DFT results

gallium zinc oxide (amorphous, 5 Ga per 1 Zn), O atom (bonded to 2 Ga and 1 Zn at 1.80 to 1.92 Å), defect-free, quenched sample 3
functional: r2SCAN with semicore states
remark: such values missed their lab check; a learned potential made the glass
C_Q(¹⁷O): 5.34 MHz

non-crystalline In–Ga–Zn oxide with [In]:[Ga]:[Zn] = 3:2:1, O atom (bonded to 3 In and 1 Ga; 3.56 Å from the defect) at interstitial H (charge +1; as a hydroxyl; nearest metals Ga at 2.5 Å, In at 2.6 Å, In at 2.7 Å, In at 2.8 Å and In at 2.8 Å)
functional: HSE06 on r2SCAN geometries
remark: such values missed their lab check; a learned potential made the glass
C_Q(¹⁷O): 3.21 MHz

indium zinc oxide (amorphous, 2 In per 1 Zn), O atom (bonded to 3 In; to 3 In and 1 Zn without the defect; 3.40 Å from the defect) at interstitial H (charge +1; as a hydroxyl; nearest metals In at 2.6 Å, Zn at 2.6 Å, In at 2.7 Å, In at 2.7 Å and In at 3.0 Å)
functional: HSE06 on r2SCAN geometries
remark: such values missed their lab check; a learned potential made the glass; includes a lasting rearrangement of the glass
C_Q(¹⁷O): 3.27 MHz

non-crystalline In–Ga–Zn oxide with [In]:[Ga]:[Zn] = 1:4:1, O atom (bonded to 1 In and 2 Ga; to 1 In, 2 Ga and 1 Zn without the defect; 3.97 Å from the defect) at interstitial H (charge -1; as H on metal; nearest metals Zn at 1.6 Å, Ga at 1.8 Å, Ga at 2.4 Å, Ga at 2.8 Å and Ga at 2.9 Å)
functional: HSE06 on r2SCAN geometries
remark: such values missed their lab check; a learned potential made the glass; usually not the lowest form at this charge; includes a lasting rearrangement of the glass
C_Q(¹⁷O): 5.12 MHz